Q: What does DD-PBE0 on HSE06 geometries give for Au replacing Ti in tetragonal strontium titanate (I4/mcm, No. 140) (charge 0, spin 1/2, about C1 symmetry, nucleus: Ti with 6 O at 1.83 to 2.02 Å, 3.95 Å from the atom with the most spin) (remark: not checked against measurements; this charge is never the stable one; some of the distortion may be the host's own)?
A: The ⁴⁷Ti quadrupolar coupling constant is -19.0 MHz.

Q: What does DD-PBE0 on HSE06 geometries give for Ni on Ti's site in anatase TiO2 (I41/amd) (charge -2, spin 1, about D2d symmetry, nucleus: Ti with 6 O at 1.83 to 2.00 Å, 3.74 Å from the atom with the most spin, mean of 4 alike) (remark: not checked against measurements)?
A: The ⁴⁷Ti quadrupolar coupling constant is -22.1 MHz.

Task: estimate the DD-PBE0 on HSE06 geometries result for a defect pair of La replacing Hf and Ti replacing Hf in HZO (HfZrO4) (Pc, No. 7) (polar orthorhombic phase, Hf and Zr in alternate (001) planes, charge 0, spin 1/2, about C1 symmetry, nucleus: Ti with 7 O at 1.86 to 2.40 Å, part of the defect, 2.16 Å from the atom with the most spin) (remark: not checked against measurements; a lower, rearranged state exists).
Answer: ⁴⁷Ti quadrupolar coupling constant 38.8 MHz

Task: estimate the PBEsol on HSE06 geometries result for a defect pair of P replacing Si and Ti replacing Si in 4H-silicon carbide (4H polytype, charge 0, spin 1/2, on the quasi-cubic site of Si and the quasi-cubic site of Si, about C1 symmetry, nucleus: Ti with 4 C at 2.02 to 2.11 Å, part of the defect and with the most spin) (remark: not checked against measurements).
Answer: ⁴⁷Ti quadrupolar coupling constant 24.4 MHz